DFT-r2SCAN run on Sc₄Co₂CuZn in R-3m, no. 166 finished: mean Bader effective charge QB of Sc = 1.45 e, mean Bader effective charge QB of Co = -1.52 e, mean Bader effective charge QB of Cu = -1.47 e, mean Bader effective charge QB of Zn = -1.28 e
DFT-r2SCAN run on SrCaHfSnO₆ in F-43m, no. 216 finished: pressure coefficient of the band gap dE_g/dP = 55.2 meV/GPa, calculated dE_g/d ln V = -9.59 eV, calculated rate of change of the minimum vertical gap with the natural logarithm of volume = -9.59 eV, K = 174 GPa
r2SCAN+rVV10 run on KTl2YBr6 in R3 finished: calculated minimum vertical band gap in the presence of SOC = 3.95 eV
r2SCAN+rVV10 run on C₂₈H₃₂B₂N₈O₂S₄U in P-1, no. 2 finished: E_f = -0.20 eV per atom